Simulation summary

## HfAlN in P4/nmm
DFT-PBEsol results
volume: 13.3 Å³/atom

## MgZrIrRh in P-42m
hybrid DFT (HSE06) results
average DOS within approximately ±0.4 eV of the Fermi level: 0.230 states/eV per atom

## Hf2FeNi9 in P4/mmm
SOGGA results
average DOS within approximately ±0.4 eV of the Fermi level: 0.541 states/eV per atom
spin polarization ratio near the Fermi energy: -23.80 %
max. atomic spin moment m_s: 3.045 Bohr magnetons

## Mg2Sc2Pt3 in R-3m
SCAN+rVV10 results
volume: 18.0 Å³/atom

## ordered Hf0.5Ti0.5Te2 in C2/m
DFT (r2SCAN) results
average DOS within approximately ±0.4 eV of the Fermi level: 0.390 states/eV per atom

## NiPt3Te4 in Fmmm, +3% biaxial strain in the (001) plane, other dimensions held
OFR2 results
average DOS within approximately ±0.2 eV of the Fermi level: 0.213 states/eV per atom

## BaSrGeS4 in P21/m, -1.6% uniaxial strain along [100]
DFT-PBEsol results
calculated band gap: 2.31 eV

## C22H12Se4 in P-1, at the lattice parameters of C22H12S4
DD-RSH-CAM results
calculated band gap: 2.75 eV

## MnRh3Ga2 in P-3m1, spins parallel
OFR2 results
max. atomic spin moment m_s: 3.700 Bohr magnetons

## CdPbCl6 in R-3
DFT-PBEsol results
elastic stiffness coefficient c33: 47.66 GPa
elastic stiffness coefficient c44: 16.59 GPa
isotropic Poisson ratio (VRH): 0.269
polycrystalline longitudinal sound velocity: 3.021 km/s
polycrystalline shear wave velocity: 1.697 km/s
θ_D from the mean sound velocity: 191.4 K

## Zr4IrZn3 in Pmmm
DFT (r2SCAN) results
remark: doubtful: it relaxed to a cell whose proportions differ from the given one's by over 8%
average DOS within approximately ±0.2 eV of the Fermi level: 0.558 states/eV per atom

## Zr3S3Se2Te in P3m1, +1.6% (0001) biaxial strain
r²SCAN+rVV10 results
average DOS within approximately ±0.2 eV of the Fermi level: 0.202 states/eV per atom

## BaAgPSe4 in I-4
DFT (r2SCAN) results
remark: doubtful: it relaxed to a cell whose proportions differ from the given one's by over 8%
R at 589 nm: 23.99 %
n(589 nm): 2.894
extinction coefficient at 589 nm: 0.257
n(193 nm): 1.862
extinction coefficient at 193 nm: 1.206

## Al5GaP5As in Pmm2
SCAN+rVV10 results
harmonic mean of the directional hole effective masses: 0.354 mₑ

## GeZrO3 in Pm-3m
RPA@r²SCAN results
formation energy from the elements: -2.12 eV/atom

## In3GaV4O16 in C2
MS2 results
harmonic mean of the directional hole effective masses: 1.341 mₑ

## PtAuPb2 in Pmma
DFT (r2SCAN) results
average DOS within approximately ±0.2 eV of the Fermi level: 0.420 states/eV per atom
energy relative to the P-3m1 phase: 55.63 meV/atom

## Mn5Fe2Ni7 in P4/mmm
DFT (r2SCAN) results
remark: doubtful: the cell is unstable against strain in DFT
elastic stiffness coefficient c11: 159.1 GPa
elastic stiffness coefficient c12: 200.0 GPa
elastic stiffness coefficient c13: 123.3 GPa
elastic stiffness coefficient c33: 205.5 GPa
elastic stiffness coefficient c44: 96.72 GPa

## 1T-HfTe2
rev-vdW-DF2 results
volume: 29.9 Å³/atom

## Al2Si2O7 in P2_1/m
AM05 results
harmonic mean of the directional hole effective masses: 1.895 mₑ

## Ti4MoWNi2 in P4/mmm
SevenNet-l3i5 (machine-learned potential) results
formation energy from the elements: -0.34 eV/atom

## ZrCrAs in Pnma
hybrid DFT (HSE06) results
calculated band gap: 0.00 eV

## Rb2TeSeS4 in P1, -1.2% uniaxial strain along [001]
r²SCAN+D3(BJ)-ATM results
remark: doubtful
harmonic mean of the directional hole effective masses: 1.487 mₑ

## Ir5Ni2Si2Ge2 in P3m1
DFT (r2SCAN) results
formation energy from the elements: -0.25 eV/atom

## LaInS2 in R-3m, +1.5% (0001) biaxial strain
hybrid DFT (HSE06) results
calculated band gap: 2.21 eV

## NbMoF6 in P4/mmm
DFT (r2SCAN) results
volume: 17.4 Å³/atom

## ordered Cs3OCl0.5Br0.5 in Cmmm
TASK results
remark: doubtful
harmonic mean of the directional hole effective masses: 1.331 mₑ

## SrMoFeP2 in I-4m2
DFT (r2SCAN) results
total magnetic moment per atom: 0.52 μB per atom

## ZnS in P3m1
DFT (r2SCAN) results
conduction-band effective mass: 0.20 mₑ
measured: ZnS (phase not stated): electron mass = 0.28 m_e (at Γ)

## V4CrCo3 in P4/mmm, biaxially strained by +2% in the (001) plane, cell otherwise fixed
DFT-PBEsol results
total magnetic moment per atom: 0.59 μB per atom

## VMo3 in Fm-3m, at p = 5 GPa
DFT-PBEsol results
average DOS within approximately ±0.2 eV of the Fermi level: 0.526 states/eV per atom
mean Fermi velocity ⟨v_F⟩: 6.510 10⁵ m/s

## CuSiP2 in Ima2
DFT (r2SCAN) results
theoretical density: 3.616 g/cm^3
mean distance to the closest neighbouring atom: 2.233 Å
lattice constant a: 7.351 Å
b lattice parameter: 7.520 Å
c-axis lattice parameter: 10.21 Å
⟨d⟩ from the Cu site to its 4 NNs: 2.244 Å